DFT (LDA) run on Mg2O4Si [Cmc2_1], substitutional zirconium impurity at the magnesium site (4-fold site), 1 in 12 (remark: doubtful: the moment doesn't fit the electron count, so bands are partly filled on this k-mesh) finished: total spin magnetic moment of the cell = 1.77 μ_B, maximum site-projected spin moment = 1.133 μ_B